DFT results

1. N out-diffusion at the Rh(100) surface, surface coverage of 10.4 N atoms per nm², 6 per supercell, most weakly adsorbed atom going from its most favorable site no deeper than 2.15 Å to its most favorable surface site, the rest left on the surface: rev-vdW-DF2 (remark: not checked against measurements; a whole plane shifted sideways, so it may depend on the slab's size; metastable, as a structure with one of the layer's atoms under the surface lies lower; a lower route may have been missed) overall classical barrier height (ZPE excluded) 0.41 eV, change in the energy barrier on including zero-point energy -0.03 eV, frequency factor at 300 °C 8.9e+12 s⁻¹
2. bixbyite In2O3 [Ia-3], Mg on In's site next to Si on In's site, charge +1, spin 1/2, on the In site with 6 O at a mean 2.18 Å and the In site with 6 O at a mean 2.19 Å, about C1 symmetry, nucleus: O with 1 Si at 1.68 Å and 1 In at 2.34 Å, 2.62 Å from the atom with the most spin: r2SCAN on HSE06 geometries (remark: a lower, rearranged state exists; in a test radical the isotropic part was over 25% off the all-electron value) Fermi contact hyperfine coupling a_iso of ¹⁷O -9.23 MHz, uniaxial hyperfine constant b of the oxygen-17 nucleus (A∥ = a + 2b) -13.7 MHz
3. W(C2H4)Cl5_ads on tungsten (110): r2SCAN+rVV10//rev-vdW-DF2 (remark: the same calculation in rev-vdW-DF2 missed its lab check; some starts fell apart, so it may be short-lived) formation energy taking W(s), CH4(g), HCl(g) and H2(g) as the reference states -2.67 eV
4. NH2/NH-terminated β-Si3N4(0001) (6.0 NH2/nm², 6.0 NH/nm²), etch step (*N)2(*NH)Sn(NH2) + HF(g) + H2O(g) → (*N)2(*NH)SnF + H2O(g) + NH3(g) (HF replacing NH2, with H2O as the proton's relay; Sn in place of the reacting Si atom), in-plane cell area of 1.50 nm²: r2SCAN+rVV10 (remark: this method missed its lab check on barriers; a proton is already shared or passed in the adsorbed state) activation barrier relative to the adsorbed reactants 0.40 eV